compound & case & functional & remark & effective coordination number averaged over Mg sites & average nearest-neighbor bond length of Mg [Å] & mean net atomic charge of Mg from Bader analysis [e] & shortest Mg–H distance [Å] & mean change in the vectors of bonds distant from the dopant sites [Å] \\
\hline
(100)-oriented freestanding β-Ga$_2$O$_3$ (C2/m) film 6 cation layers thick & indexed on a 12.2 × 3.0 × 5.8 Å cell, 2×1 cell, bare, doped with 1 Mg for Ga and 1 interstitial H per 35 Å² cell, dopants in the second cation layer & r2SCAN+rVV10 & not checked against measurements & 5.8 & 2.069 & 1.69 & 2.84 & 0.01 \\